Computed values

Q: What does r²SCAN give for an O atom (bonded to 2 In and 1 Ga; to 3 In and 1 Ga without the defect; 1.74 Å from the defect) at interstitial H (charge +1; as a hydroxyl; nearest metals Ga at 2.2 Å, Ga at 2.5 Å, In at 2.7 Å, In at 2.8 Å and Ga at 2.8 Å) in a-In-Ga-O (cation ratio In:Ga = 2:1) (remark: not checked against measurements; a learned potential made the glass; without the cell's charged background, about 0.2 eV higher per unit of positive charge; with the core hole its sign may differ)?
A: The initial-state chemical shift of the O 1s binding energy from its mean in the defect-free film is 0.05 eV and the initial-state contribution to the O 1s binding energy shift, referenced to the same atom with no defect present is 0.15 eV.

Q: What does r²SCAN give for an O atom (bonded to 2 In and 2 Zn; 3.39 Å from the defect) at interstitial H (charge +1; as a hydroxyl; nearest metals Zn at 2.4 Å, Zn at 2.5 Å, Zn at 2.5 Å, In at 2.6 Å and Zn at 2.6 Å) in a-In-Zn-O (cation ratio In:Zn = 1:2) (remark: not checked against measurements; a learned potential made the glass; without the cell's charged background, about 0.2 eV higher per unit of positive charge; with the core hole its sign may differ)?
A: The initial-state chemical shift of the O 1s binding energy from its mean in the defect-free film is 0.13 eV and the initial-state contribution to the O 1s binding energy shift, referenced to the same atom with no defect present is 0.15 eV.

Q: What does r²SCAN give for an O atom (bonded to 1 Ga and 2 Zn; 2.94 Å from the defect) at an O vacancy (charge 0; the missing O was bonded to 2 Ga and 1 Zn; nearest metals Ga at 1.0 Å, Ga at 2.0 Å, Zn at 2.4 Å, Zn at 3.1 Å and Zn at 3.6 Å) in amorphous In-Ga-Zn oxide (In:Ga:Zn = 1:3:6) (remark: not checked against measurements; a learned potential made the glass; with the core hole its sign may differ)?
A: The initial-state chemical shift of the O 1s binding energy from its mean in the defect-free film is -0.34 eV and the initial-state contribution to the O 1s binding energy shift, referenced to the same atom with no defect present is -0.20 eV.

Q: What does r²SCAN give for an O atom (bonded to 1 In and 2 Ga; 3.18 Å from the defect) at an O vacancy (charge 0; the missing O was bonded to 3 In; nearest metals In at 1.4 Å, In at 2.1 Å, In at 2.2 Å, Ga at 3.1 Å and Zn at 3.3 Å) in amorphous mixed oxide of indium, gallium and zinc in the atomic proportions 2:3:1 (remark: not checked against measurements; a learned potential made the glass; with the core hole its sign may differ)?
A: The initial-state chemical shift of the O 1s binding energy from its mean in the defect-free film is 0.02 eV and the initial-state contribution to the O 1s binding energy shift, referenced to the same atom with no defect present is 0.16 eV.

Task: estimate the r²SCAN result for an O atom (bonded to 3 Ga; to 2 Ga without the defect; 2.85 Å from the defect) at interstitial H (charge -1; as a hydroxyl; nearest metals Ga at 2.4 Å, Ga at 2.6 Å, Ga at 2.7 Å, Zn at 3.0 Å and Ga at 3.2 Å) in amorphous Ga-Zn oxide (Ga:Zn = 5:1) (remark: not checked against measurements; a learned potential made the glass; metals trap two of the electrons; without the cell's charged background, about 0.2 eV higher per unit of positive charge; with the core hole its sign may differ).
Answer: initial-state chemical shift of the O 1s binding energy from its mean in the defect-free film -0.35 eV and initial-state contribution to the O 1s binding energy shift, referenced to the same atom with no defect present 0.10 eV

Q: What does r²SCAN give for an O atom (bonded to 1 In and 2 Ga; 3.78 Å from the defect) at an O vacancy (charge 0; the missing O was bonded to 3 Ga; nearest metals Ga at 1.5 Å, Ga at 1.6 Å, Ga at 2.6 Å, Ga at 3.5 Å and Zn at 3.5 Å) in amorphous mixed oxide of indium, gallium and zinc in the atomic proportions 1:4:1 (remark: not checked against measurements; a learned potential made the glass; with the core hole its sign may differ)?
A: The initial-state chemical shift of the O 1s binding energy from its mean in the defect-free film is 0.32 eV and the initial-state contribution to the O 1s binding energy shift, referenced to the same atom with no defect present is 0.32 eV.

Task: estimate the r²SCAN result for an O atom (bonded to 3 Ga; 2.74 Å from the defect) at interstitial H (charge -1; as H on metal; nearest metals Ga at 1.7 Å, Ga at 1.9 Å, Ga at 2.8 Å, Ga at 3.2 Å and Ga at 3.3 Å) in amorphous Ga2O3 (remark: not checked against measurements; a learned potential made the glass; usually not the lowest form at this charge; without the cell's charged background, about 0.2 eV higher per unit of positive charge; with the core hole its sign may differ).
Answer: initial-state chemical shift of the O 1s binding energy from its mean in the defect-free film 0.10 eV and initial-state contribution to the O 1s binding energy shift, referenced to the same atom with no defect present -0.33 eV

Task: estimate the r²SCAN result for an O atom (bonded to 3 Ga; to 3 Ga and 1 Zn without the defect; 3.85 Å from the defect) at an O vacancy with one H 3.3 Å away (charge -1; as H on metal; the missing O was bonded to 2 Ga and 1 Zn; the metals nearest to the vacant site are In at 1.5 Å, Ga at 1.8 Å, Zn at 2.1 Å, In at 3.2 Å and Ga at 3.3 Å) in amorphous mixed oxide of indium, gallium and zinc in the atomic proportions 1:2:1 (remark: not checked against measurements; a learned potential made the glass; metals trap two of the electrons, and in HSE06 such forms are almost never as stable as charge +1; without the cell's charged background, about 0.2 eV higher per unit of positive charge; with the core hole its sign may differ).
Answer: initial-state chemical shift of the O 1s binding energy from its mean in the defect-free film -0.19 eV and initial-state contribution to the O 1s binding energy shift, referenced to the same atom with no defect present -0.14 eV

Task: estimate the r²SCAN result for an O atom (bonded to 1 Ga and 2 Zn; 3.38 Å from the defect) at an O vacancy holding one H (charge +1; as H on metal; the missing O was bonded to 3 Ga; nearest metals Ga at 1.7 Å, Ga at 2.1 Å, Ga at 3.0 Å, Ga at 3.0 Å and Zn at 3.1 Å) in amorphous Ga-Zn oxide (Ga:Zn = 2:1) (remark: not checked against measurements; a learned potential made the glass; without the cell's charged background, about 0.2 eV higher per unit of positive charge; with the core hole its sign may differ).
Answer: initial-state chemical shift of the O 1s binding energy from its mean in the defect-free film -0.38 eV and initial-state contribution to the O 1s binding energy shift, referenced to the same atom with no defect present 0.01 eV

Q: What does r²SCAN give for an O atom (bonded to 1 In and 2 Zn; 3.90 Å from the defect) at an O vacancy (charge +2; the missing O was bonded to 3 In and 1 Zn; nearest metals In at 2.3 Å, Zn at 2.4 Å, In at 2.7 Å, In at 2.8 Å and In at 3.0 Å) in a-In-Zn-O (cation ratio In:Zn = 2:1) (remark: not checked against measurements; a learned potential made the glass; includes a lasting rearrangement of the glass; without the cell's charged background, about 0.2 eV higher per unit of positive charge; with the core hole its sign may differ)?
A: The initial-state chemical shift of the O 1s binding energy from its mean in the defect-free film is 0.29 eV and the initial-state contribution to the O 1s binding energy shift, referenced to the same atom with no defect present is 0.45 eV.

Q: What does r²SCAN give for an O atom (bonded to 3 Ga; 2.89 Å from the defect) at an O vacancy (charge 0; the missing O was bonded to 1 In and 2 Ga; nearest metals Ga at 1.4 Å, In at 2.0 Å, Ga at 2.7 Å, Ga at 2.9 Å and Ga at 3.3 Å) in a-In-Ga-O (cation ratio In:Ga = 1:5) (remark: not checked against measurements; a learned potential made the glass; with the core hole its sign may differ)?
A: The initial-state chemical shift of the O 1s binding energy from its mean in the defect-free film is 0.61 eV and the initial-state contribution to the O 1s binding energy shift, referenced to the same atom with no defect present is 0.57 eV.

Task: estimate the r²SCAN result for an O atom (bonded to 2 In and 1 Ga; 2.85 Å from the defect) at interstitial H (charge -1; as a hydroxyl; nearest metals Ga at 2.3 Å, Ga at 2.5 Å, In at 2.6 Å, Ga at 2.6 Å and In at 2.9 Å) in a-In-Ga-O (cation ratio In:Ga = 1:1) (remark: not checked against measurements; a learned potential made the glass; metals trap two of the electrons, and in HSE06 such forms are almost never as stable as charge +1; includes a lasting rearrangement of the glass; without the cell's charged background, about 0.2 eV higher per unit of positive charge; with the core hole its sign may differ).
Answer: initial-state chemical shift of the O 1s binding energy from its mean in the defect-free film -0.61 eV and initial-state contribution to the O 1s binding energy shift, referenced to the same atom with no defect present -0.07 eV